Simulation summary

C15H17N3OS [P-1] by r2SCAN+rVV10 → formation energy -0.06 eV per atom
Hf2Zn2Ga [Cmmm] by r2SCAN meta-GGA → formation energy -0.34 eV per atom
Y5Rh4Au [P4/mmm] by r2SCAN meta-GGA → formation energy -0.88 eV per atom
PtIn3 [Cmcm] by r2SCAN meta-GGA → formation energy -0.41 eV per atom
Ba2Pt4InSb3 [P-4m2] by r2SCAN meta-GGA → formation energy -0.89 eV per atom
SrPtWO₆ [P312] by r2SCAN meta-GGA → formation energy -2.02 eV per atom
LaPdGe₃ [P2/m] by r2SCAN meta-GGA → formation energy -0.68 eV per atom
CdCr₂Se₃S [Imm2] by r2SCAN meta-GGA → formation energy -0.88 eV per atom
AuInSi₂Te₆ [C2/c] by r2SCAN+rVV10 → formation energy -0.10 eV per atom
Y₃Se₄ [C2/m] by r2SCAN+rVV10 → formation energy -2.12 eV per atom
MgIn4S7 [P-3m1] by r2SCAN+rVV10 → formation energy -0.89 eV per atom
Ni₂Ta₉Se₆ [P6̄2m] by r2SCAN meta-GGA → formation energy -0.59 eV per atom
SrPuI6 [C2/c] by r2SCAN+rVV10 → formation energy -1.40 eV per atom
Sr₃Au₃Si [C2/m] by r2SCAN meta-GGA → formation energy -0.74 eV per atom
Sr4TiMo3O12 [P2/m] by r2SCAN+U → formation energy -2.84 eV per atom
MgPd₂Si [Pnma] by r2SCAN meta-GGA → formation energy -0.67 eV per atom